DFT results

When an O atom (bonded to 1 In, 1 Ga and 1 Zn; to 1 In, 1 Ga and 2 Zn without the defect; 3.12 Å from the defect) at an O vacancy holding one H (charge +1; as H on metal; the missing O was bonded to 2 In and 1 Zn; nearest metals In at 2.1 Å, In at 2.1 Å, Zn at 2.3 Å, Ga at 2.9 Å and Zn at 3.1 Å) in amorphous InGaZnO4 is calculated with LAK on r2SCAN geometries (remark: such values missed their lab check; a learned potential made the glass; the structure isn't a minimum in HSE06), the quadrupole coupling C_Q of ¹⁷O is -2.94 MHz. When an O atom (bonded to 3 In; 3.41 Å from the defect) at an O vacancy (charge +2; the missing O was bonded to 4 In; nearest metals In at 2.1 Å, In at 2.4 Å, In at 2.6 Å, In at 2.6 Å and Zn at 3.4 Å) in amorphous 10:1:1 indium-gallium-zinc oxide is calculated with HSE06 on r2SCAN geometries (remark: such values missed their lab check; a learned potential made the glass), the quadrupole coupling C_Q of ¹⁷O is 7.15 MHz. When an O atom (bonded to 3 In and 1 Zn; 3.24 Å from the defect) at interstitial H (charge -1; as H on metal; nearest metals In at 1.9 Å, In at 2.0 Å, Zn at 2.5 Å, Ga at 2.7 Å and Zn at 3.1 Å) in amorphous 2:2:1 indium-gallium-zinc oxide is calculated with HSE06 on r2SCAN geometries (remark: such values missed their lab check; a learned potential made the glass; usually not the lowest form at this charge; includes a lasting rearrangement of the glass), the quadrupole coupling C_Q of ¹⁷O is -3.40 MHz. We ran LAK on r2SCAN geometries on an O atom (bonded to 3 In and 1 Zn at 2.00 to 2.22 Å) in amorphous In-Ga-Zn oxide (In:Ga:Zn = 5:1:3) (defect-free, quenched sample 2) (remark: such values missed their lab check; a learned potential made the glass; the sign means little, as η is near 1) and found that its quadrupole coupling C_Q of ¹⁷O is 2.09 MHz. We ran r2SCAN with semicore states on an O atom (bonded to 3 Ga and 1 Zn at 1.87 to 2.14 Å) in amorphous Ga-Zn oxide (Ga:Zn = 5:1) (defect-free, quenched sample 1) (remark: such values missed their lab check; a learned potential made the glass) and found that its quadrupole coupling C_Q of ¹⁷O is 1.84 MHz. When an O atom (bonded to 2 In and 1 Ga; 1.62 Å from the defect) at interstitial H (charge -1; as a hydroxyl; nearest metals Ga at 2.5 Å, Ga at 2.6 Å, Ga at 2.6 Å, In at 2.9 Å and In at 2.9 Å) in amorphous 2:3:1 indium-gallium-zinc oxide is calculated with HSE06 on r2SCAN geometries (remark: such values missed their lab check; a learned potential made the glass; it may ionize in a larger cell; metals trap two of the electrons, and in HSE06 such forms are almost never as stable as charge +1), the quadrupole coupling C_Q of ¹⁷O is 3.90 MHz. When an O atom (bonded to 4 In at 2.18 to 2.34 Å) in amorphous indium gallium oxide with an atomic In:Ga ratio of 3:1 (quenched structure 1, no defects) is calculated with HSE06 on r2SCAN geometries (remark: such values missed their lab check; a learned potential made the glass), the quadrupole coupling C_Q of ¹⁷O is 2.86 MHz. When an O atom (neighbours Ga at 1.85 Å (which has 3 O), Ga at 1.93 Å (4 O), Zn at 2.02 Å (4 O), Zn at 2.49 Å (5 O); 2.69 Å from the defect) at an O vacancy holding one H (charge +1; as H on metal; the missing O was bonded to 1 In, 1 Ga and 2 Zn; nearest metals Ga at 1.7 Å, In at 2.2 Å, Zn at 2.9 Å, Zn at 3.0 Å and Zn at 3.0 Å) in amorphous 3:1:2 indium-gallium-zinc oxide is calculated with r2SCAN meta-GGA (remark: such values missed their lab check; a learned potential made the glass; includes a lasting rearrangement of the glass), the quadrupole coupling C_Q of ¹⁷O is 4.45 MHz and the field-gradient asymmetry η is 0.23. When an O atom (bonded to 4 In; 3.09 Å from the defect) at an O vacancy (charge 0; the missing O was bonded to 3 In and 1 Zn; nearest metals In at 1.8 Å, Zn at 2.4 Å, In at 2.6 Å, In at 2.7 Å and In at 3.0 Å) in amorphous indium zinc oxide with an atomic In:Zn ratio of 5:1 is calculated with LAK on r2SCAN geometries (remark: such values missed their lab check; a learned potential made the glass; it may ionize in a larger cell), the quadrupole coupling C_Q of ¹⁷O is 2.31 MHz. When an O atom (bonded to 1 Ga and 3 Zn; 3.22 Å from the defect) at an O vacancy holding one H (charge +1; as H on metal; the missing O was bonded to 3 In; nearest metals In at 2.0 Å, In at 2.5 Å, Zn at 2.8 Å, In at 2.9 Å and In at 3.3 Å) in amorphous 4:2:3 indium-gallium-zinc oxide is calculated with LAK on r2SCAN geometries (remark: such values missed their lab check; a learned potential made the glass), the quadrupole coupling C_Q of ¹⁷O is -3.50 MHz.